{"compound": "Ti₃AlC", "space_group": "#166", "system": "Sn dopant on an Al site, 1 out of 7", "method": "LDA", "remark": "doubtful: it includes the strain energy of another functional's geometry", "substitution energy [eV]": -0.18}
{"compound": "In₅GaN₄As₂", "space_group": "#1", "system": "P dopant on an As site (next to 1 Ga and 3 In), 1 out of 4", "method": "PET-OMAD-S (machine-learned potential)", "substitution energy [eV]": -0.32}
{"compound": "ZrNb₂Al", "space_group": "#123", "system": "Sn dopant on an Al site, 1 out of 8", "method": "PET-OMat-S (machine-learned potential)", "substitution energy [eV]": 0.04}
{"compound": "Au₂ZnGa₂", "space_group": "#194", "system": "Ag dopant on an Au site, 1 out of 12", "method": "HSE06", "substitution energy [eV]": 0.76}